Sc3InN4 in C2/m (C2/m order with 38% unlike pairs) was studied in DFT (PBEsol), where its total energy minus that of the C2/m configuration in which 46% of pairs are unlike equals -0.371 meV atom⁻¹.